First-principles data

compound  symmetry  method  L*  colour parameter a*  b* coordinate in CIELAB colour space  metric chroma C*ab
HgKAs  P63/mmc, no. 194  r2SCAN+rVV10  63  0.00  -11  11
CaCoRuC2  I-4m2  r²SCAN  69  2  2  3
Ti4GeAsN2  P-6m2  r²SCAN  79  1  2  2
RhMnMoSi  F-43m, no. 216  r²SCAN  80  -1  4  4
K2Ni12As7  P-6  r²SCAN  79  -1  12  12
AgRh2B  R3m, no. 160  r²SCAN  79  1  6  7
AgPd8Mg2  C2/m, no. 12  r²SCAN  82  0.00  5  5
BiPt2Y2  P4/mbm, no. 127  r²SCAN  82  1  7  7
RuNi2ScB  P4/mmm, no. 123  r²SCAN  80  0.00  6  6
PaPtBe  P63/mmc  r²SCAN  78  2  3  3
Ga3RhRu2Zr3  P-62m, no. 189  r²SCAN  76  -3  -4  5
HfRu6P4  P-6m2  r²SCAN  77  2  -2  3
InAu3Mg  Cm, no. 8  r²SCAN  90  -1  2  3
SnV2C  R-3m, no. 166  r²SCAN  75  2  0.00  2
Y4La3S8  C2/m, no. 12  r²SCAN  46  19  20  28
RuMoHf2  P4/mmm, no. 123  r²SCAN  78  1  9  9
PdLa4S7  C2/m, no. 12  r²SCAN  56  1  -6  6
Zr4GeTe4  C2/m, no. 12  r2SCAN+rVV10  72  1  9  10
Al3La5Ca  P63/mcm, no. 193  r²SCAN  82  1  0.00  1
Ti5Ni6Zn  Immm  r²SCAN  73  -2  -6  6
Pt3Y2P  Fmmm, no. 69  r²SCAN  77  2  6  6
Mn6Nb5Ti  Immm, no. 71  r²SCAN  84  -1  0.00  1
RhAgTe4  P2/m, no. 10  r2SCAN+rVV10  80  1  2  2
Ca4AuSn3  Pmm2  r²SCAN  72  -3  6  7